| crystal | space group | method | density of states within about 0.2 eV of the Fermi energy [states/eV per atom] | Fermi-surface average of vF [10⁵ m/s] |
|---|---|---|---|---|
| ZrRh | Pm-3m | vdW-DF-cx | 0.925 | 5.593 |